DFT results

intermetallic CaHfIrZn (space group F-43m), (110)-oriented surface, t<sub>film</sub> = 9.4 Å / DFT-PBE / work function: 2.3 eV
Ta<sub>3</sub>CN<sub>2</sub> (space group Amm2), (010)-oriented surface, t<sub>film</sub> = 18.4 Å / RPBE / work function: 4.1 eV
ordered MnSi<sub>0.5</sub>Ge<sub>0.5</sub> (space group P2<sub>1</sub>), (100)-oriented surface, t<sub>film</sub> = 13.8 Å / DFT-PBE / work function: 4.3 eV
intermetallic W<sub>4</sub>Mo<sub>3</sub> (space group I4/mmm), (101)-oriented surface, t<sub>film</sub> = 9.3 Å / DFT (LDA) / work function: 3.7 eV